DFT results

formula & space group & case & method & result \\
\hline
Fe3O2(O2)3 & R-3m & - & DFT-r2SCAN & density 4.22 g/cm^3; energy relative to competing phases 312 meV atom⁻¹; cohesive energy E_c 4.19 eV atom⁻¹; electronic density of states at the Fermi level N(E_F) 0.21 per eV per atom \\
PbSn3O8 & R-3 & (3-2-12) surface & r2SCAN+rVV10 & surface energy per unit area 1.5 J m-2 \\